First-principles data

PtSe2/W0.5Mo0.5Se2 bilayer by r2SCAN+rVV10 with HSE06 band edges (remark: this method failed a lab check: barrier for holes) => hole barrier from W0.5Mo0.5Se2 into PtSe2 0.381 eV
WSSe on GeSe by r2SCAN+rVV10 with HSE06 band edges (remark: this method failed a lab check: barrier for holes) => hole barrier from GeSe into WSSe 0.247 eV